gas-phase ligand exchange between B(CH₂CH₃)(CH₃)₂ and Zn(C₂H₅)₂ to form B(CH₂CH₃)₂(CH₃) and Zn(C₂H₅)(CH₃)
functional: r2SCAN-D4//ωB97X-D3(BJ)
remark: not checked against measurements
Δ_rH(298 K): -11.2 kJ mol⁻¹